Computed values

Within r2SCAN+U, trititanium pentaoxide (Ti3O5) in C2/m is found to have a computed Kane energy at the minimum direct band gap of 0.03 eV, a computed blueshift of the optical absorption onset from the electronic band gap of 0.38 eV, a 589 nm birefringence of 2.102 and a real refractive index (589 nm) of 1.61. Experimentally, Ti3O5 (anosovite, Cmcm) has a refractive index of 2.19 (at 589 nm, least principal value).